Simulation summary

r²SCAN run on MgCdZn2S4 in Cm, +1.6% biaxial strain in the (001) plane finished: computed E_gap = 2.4 eV
GGA-PBEsol run on Sr6AlFeO2 in Fm-3m (remark: doubtful: the cell and its end members may not have kept one structure) finished: energy of mixing ΔE_mix (reference states: Sr₃AlO and Sr₃FeO, both in space group Pm-3m) = 5.350 meV per atom
GFN1-xTB (tight binding) run on Ga₂InP₃ in I-4m2, +2.4% biaxial strain in the (001) plane, other dimensions held (remark: without LO-TO splitting) finished: highest-frequency Γ mode without LO–TO splitting = 323 cm-1
r²SCAN run on Cu₂MgGeTe₄ in I-42m, at 8 GPa (remark: without LO-TO splitting) finished: highest-frequency Γ mode without LO–TO splitting = 312 cm-1
GGA-PBEsol run on YGaCO in R-3m, -4.5% uniaxial strain along [1-100] finished: mean atomic volume = 13 Å^3/atom
GGA-PBEsol run on MgSn2ZnTe4 in C2/m finished: electronic DOS in a window of about ±0.2 eV centered on the Fermi energy = 0.232 states/eV per atom
evGW@r²SCAN run on CdSiBr6 in R-3 finished: computed E_gap = 3.3 eV
r²SCAN run on MgZn₂BaSi₂O₈ in P-3 finished: softest optical mode frequency at q = 0 (negative if unstable) = 113.8 cm-1
HSE06 run on CaRu2S5O in Cm (remark: doubtful: the cell and its end members may not have kept one structure) finished: energy of mixing ΔE_mix (reference states: CaRu₂O₆ and CaRu₂S₆, both in space group P-31m) = 55.2 meV per atom
PBE0+SOC run on Ca₆SSe₃Te₂ in C2/m finished: computed direct band gap = 3.210 eV
GGA-PBEsol run on Ba2CdIn in Fm-3m, on the lattice of Ba2ZnIn finished: softest optical mode frequency at q = 0 (negative if unstable) = 59.94 cm-1
GGA-PBEsol run on Cd4SSeTe2 in P-42m (remark: doubtful) finished: κl,avg (300 K) = 3.784 W/(m·K), in-plane (⊥ c) lattice thermal conductivity at 300 K = 3.894 W/(m·K), c-axis component of the lattice thermal conductivity tensor at 300 K = 3.566 W/(m·K), orientation-averaged phonon thermal conductivity at 300 K for isotopically pure material = 3.829 W/(m·K)